Computed values

Within HSE06, Zr migration by the interstitial mechanism in GaP (space group F-43m) (zinc-blende, charge +1, unpaired electrons: 3) (remark: If the spin changes on the way, to 1 unpaired electrons, the barrier in r2SCAN could be as low as 1.49 eV; If the spin changes on the way, to 1 unpaired electrons, the barrier in HSE06 could be as low as 1.59 eV) is found to have a migration barrier in all three dimensions of 2.43 eV. The (0001) surface of Sr2CaBi2 (space group P-3m1) (ending in Sr over Bi, from the bulk band edges) was studied in HSE06, where its electron affinity equals 2.4 eV.